Computed values

Experimentally, Ta (Im-3m) has a = 3.303 Å (body-centered cubic, 293 K) and a density of 16.6 g/cm³ (cubic). When α-Ta is calculated with DFT (PBEsol), the a is 3.282 Å, the calculated density is 16.99 g/cm3 and the average distance from each atom to its closest neighbor is 2.843 Å.

We ran DFT (PBEsol) on LiNbO3-type MnSnO3 (-4.5% (0001) biaxial strain) and found that its a is 5.126 Å, its lattice parameter c is 14.86 Å, its calculated density is 6.530 g/cm3, its average distance from each atom to its closest neighbor is 2.024 Å, its shortest Sn–X distance (X in the first shell) is 2.036 Å and its maximum distance from Sn to its first-shell neighbors is 2.123 Å.

When NaCrV2O7 (P2/c) is calculated with PBE+U, the a is 8.926 Å, the length of lattice vector b is 4.959 Å, the lattice parameter c is 6.931 Å and the β (conventional cell) is 112.4 °.

We ran DFT (PBE) on IrNiSi2 (Pmn21) and found that its a is 3.478 Å, its length of lattice vector b is 5.266 Å, its lattice parameter c is 5.925 Å, its calculated density is 9.399 g/cm3 and its average distance from each atom to its closest neighbor is 2.370 Å.

When V2TaMoO8 (Cmmm) (-2.25% uniaxial strain along [100]) is calculated with DFT (PBE), the a is 6.458 Å, the length of lattice vector b is 6.684 Å, the lattice parameter c is 6.043 Å, the calculated density is 6.453 g/cm3, the average distance from each atom to its closest neighbor is 1.970 Å and the shortest Mo–X distance (X in the first shell) is 1.942 Å.

We ran rev-vdW-DF2 on PbTiCSe (R3m) (+1.5% (0001) biaxial strain) and found that its a is 3.855 Å, its lattice parameter c is 23.37 Å, its calculated density is 5.730 g/cm3, its average distance from each atom to its closest neighbor is 2.168 Å, its shortest Ti–X distance (X in the first shell) is 1.848 Å and its maximum distance from Ti to its first-shell neighbors is 1.848 Å.

We ran DFT (PBE) on Hf2CN (R-3m) and found that its a is 3.248 Å, its lattice parameter c is 15.92 Å, its calculated density is 13.11 g/cm3, its average distance from each atom to its closest neighbor is 2.291 Å, its shortest Hf–X distance (X in the first shell) is 2.285 Å and its maximum distance from Hf to its first-shell neighbors is 2.310 Å.

We ran DFT (PBEsol) on Mg2Zn3O5 (R3m) and found that its a is 3.232 Å, its lattice parameter c is 39.31 Å, its calculated density is 4.549 g/cm3 and its average distance from each atom to its closest neighbor is 1.970 Å.